When thermal ALD of MoSi2 on Si-terminated hexagonal MoSi2(10-11) from Mo(CO)6, then SiH4, then H2 (doses: 10 Pa for 2 s then 100 Pa for 10 s then 100 Pa for 10 s, with 5 s purges) is calculated with a mean-field microkinetic model on RPBE//rev-vdW-DF2 (worse than guessing on published processes) (remark: this model missed its lab check; the model has no sink for the precursor's carbon, so any that stays limits growth; no growth of MoSi2; that may be false, as this functional puts deposition too far uphill), the net Mo GPC at 400 °C is 0.00 atoms/nm² and the net Si GPC at 400 °C is 0.00 atoms/nm².
We ran a mean-field microkinetic model on RPBE//rev-vdW-DF2 (worse than guessing on published processes) on thermal ALD of Mo on Mo(110) from MoH2(EtCp)2, then N2H4 (doses: 10 Pa for 2 s then 100 Pa for 10 s, with 5 s purges) (remark: this model missed its lab check; the precursor already loosens a ligand as it lands; the model has no sink for the precursor's carbon, so any that stays limits growth; saturation is unsure, as dense layers rebuild the surface; self-limited growth, with solid Mo2C favoured; the precursor alone deposits more if its residues can form a compound; not yet steady) and found that its net Mo GPC at 400 °C is 0.18 atoms/nm².